Computed values

Compound & Space group & Case & Functional & Remark & Result \\
\hline
rearranged clean β-Si3N4(0001) after replacing 2 N with 3 O at a density of 2.0 per nm² & - & 1.50 nm² surface cell & r2SCAN+rVV10 & a rebuilt layer, which a real surface needn't reach; the slab may be too thin & mean O-Si bond length for added oxygen bonded to 2 Si 1.648 Å \\
4H-SiC & - & Mg-C pair (Mg_Si–C_i), most stable configuration of each charge state & r²SCAN & not checked against measurements & (-/0) CTL above the VBM 1.47 eV; pressure coefficient of the energy separation from the VBM up to the (0/-1) level 2 meV/GPa; pressure coefficient of the energy separation from the (0/-1) level up to the CBM 0 meV/GPa \\
pristine (001) facet of C54-type TiSi2 & - & Cl atom (bonded to Ti of the surface; Cl-surface Ti 2.31 Å; one of 2 alike) of reacted GeCl4 (split into Ge (on Si) and 4 × Cl (on Ti)), adsorption density 0.64 nm⁻² & r2SCAN ΔSCF on r2SCAN+rVV10 geometries & not checked against measurements; the thin slab distorts; the surface is metastable, as it has a lower form; other products may be lower & ΔBE(Cl 2p3/2) vs. Cl bonded to Ge in GeCl4(g) (adsorbate-free surface work function Φ added) -4.50 eV; Cl 2p3/2 BE shift, initial-state part (adsorbate-free surface WF added, reference: Cl bonded to Ge in gas-phase GeCl4) -1.64 eV; electronic relaxation part of the work-function-corrected chlorine 2p3/2 XPS shift vs. Cl attached to Ge in GeCl4 vapour (Φ of the adsorbate-free surface added) -2.86 eV \\
vacancy on a Se site near the interface of amorphous Al2O3 on monolayer WSe2 & - & distance 1.5 Å from interface 2 into the WSe2 monolayer, site bonded to 3 W atoms & HSE06+D3(BJ) & one site in one model & net magnetic moment (spin only) in charge state -2 0.00 μ_B; shortest W-W distance across the vacancy in charge state -2 2.81 Å \\
O vacancy near the Al2O3/In-terminated InP(001) interface & - & 2.5 Å into the amorphous Al2O3 from interface 1, the upper cation-terminated (001) face of InP against Al2O3, total charge +1, reaction: H in the O vacancy → the vacancy + H on a nearby anion & r2SCAN + harmonic transition-state theory & one path at one site in one model; only H's modes are counted; no tunnelling; not checked against measurements & deuterium kinetic isotope effect (k_H/k_D) on the forward rate constant at 125 °C 2.3; deuterium kinetic isotope effect (k_H/k_D) on the forward rate constant at 400 °C 1.8; k_r,H/k_r,D at 125 °C 3.8; k_r,H/k_r,D at 400 °C 2.3 \\
cubic Al8SbAs7 & F-43m, cubic & Er-on-Al substitution, ordered-alloy host, Wyckoff position 16e, coordinated by 4 As atoms (mean bond length 2.48 Å) & HSE06 & - & only thermodynamically stable charge state 0.00 e \\
Mo((CH3)3CN)2(N(CH3)2)2* → Mo((CH3)3CN)2(CH3NCH2)(N(CH3)2)* + H* step on Mo(321) with a preadsorbed CH3 layer of 5.4 nm⁻² & - & surface cell area 1.67 nm² & rev-vdW-DF2 & this method missed its lab check on clean surfaces' barriers; the barrier may be far too high, as the path may not begin at the reactant's lowest pose; the layer rearranges into a higher form than its reference, and a lower one may exist; the search may have missed a lower arrangement of the layer & transition-state energy relative to the gas-phase reactant -0.60 eV \\
gaseous La(NMe2)2(OH) & - & name: bis(dimethylamido)(hydroxo)lanthanum & ωB97M-V//ωB97X-D3(BJ) & - & lanthanum 6s content of the orbital containing the added electron in the relaxed negative ion 44 %; lanthanum 5d content of the orbital containing the added electron in the relaxed negative ion 17 %; proportion of the additional electron's orbital in the relaxed negative ion not described by the free atoms' occupied shells 37 %; rms radius of the added electron's orbital at the anion equilibrium geometry 3.5 Å \\
cubic Mo3Al & Pm-3n, cubic & freestanding (110) thin film (t = 0.61 nm), 7 atomic planes, both surfaces ending in Mo 0.87 Å above the adjacent Al plane as cut, current in the [001] direction at 300 K, from atomic-sphere projections & r²SCAN & magnetic here, unlike the bulk, perhaps spuriously; functionals differ widely on its moments & ballistic conductance projected onto layer 1 from the top (Mo), normalised to the total 25.2 %; ballistic conductance projected onto layer 2 from the top (Al), normalised to the total 1.5 %; ballistic conductance projected onto layer 3 from the top (Mo), normalised to the total 18.1 %; ballistic conductance projected onto layer 4 from the top (Mo), normalised to the total 10.2 %; ballistic conductance projected onto layer 5 from the top (Mo), normalised to the total 18.1 %; ballistic conductance projected onto layer 6 from the top (Al), normalised to the total 1.5 % \\
InGaZnO4 with an amorphous structure & - & O atom (neighbours Zn at 2.07 Å (which has 5 O), In at 2.09 Å (4 O), In at 2.12 Å (5 O), Zn at 2.13 Å (4 O); 2.48 Å from the defect) at an O vacancy holding one H (charge 0; as H on metal; the missing O was bonded to 2 In and 1 Zn; nearest metals In at 2.0 Å, In at 2.0 Å, Zn at 2.2 Å, Ga at 2.9 Å and Ga at 3.0 Å) & HSE06 on r2SCAN geometries & not checked against measurements; a learned potential made the glass; it may ionize in a larger cell; this form is never the stable one in HSE06 & ¹⁷O isotropic hyperfine coupling constant -29.0 MHz; principal ¹⁷O hyperfine coupling constant of smallest magnitude -18.4 MHz; principal ¹⁷O hyperfine coupling constant of intermediate magnitude -18.5 MHz; largest-magnitude principal component of the oxygen-17 hyperfine interaction -50.1 MHz \\
gas-phase ligand exchange Hf(N(CH3)2)3Cp + AlCl3 → Hf(N(CH3)2)3Cl + AlCpCl2 & - & - & transition-state theory with Eckart tunneling on ωB97M-V//ωB97X-D3(BJ) & not checked against measurements; overstated, as the saddle lies below the reactants; the pair may be trapped as a complex & log10 of the high-pressure-limit rate constant (cm³ molecule⁻¹ s⁻¹) at 100 °C -11.0; log10 of the high-pressure-limit rate constant (cm³ molecule⁻¹ s⁻¹) at 200 °C -11.0; log10 of the high-pressure-limit rate constant (cm³ molecule⁻¹ s⁻¹) at 300 °C -11.9; log10 of the high-pressure-limit rate constant (cm³ molecule⁻¹ s⁻¹) at 400 °C -12.7 \\
monoclinic ZrO2 & P2_1/c, monoclinic & Co-on-Zr substitution, charge 0, spin 5/2, about C1 symmetry, nucleus: O with 1 Co at 2.06 Å and 3 Zr at 2.13 to 2.24 Å, 2.06 Å from the atom with the most spin & HSE06 & - & atomic p spin population ρ_p (PAW sphere) 0.070 electrons \\